{"compound": "Ru at the Σ3 (111)[1-10] symmetric tilt grain boundary of bcc W", "system": "most stable site, one solute atom per 0.70 nm²", "method": "r2SCAN", "shortest Ru–W interatomic distance involving the solute [angstrom]": 2.46, "Bader charge of the ruthenium solute [e]": -1.00, "volume of the Voronoi polyhedron around the Ru solute [Å3]": 15.5}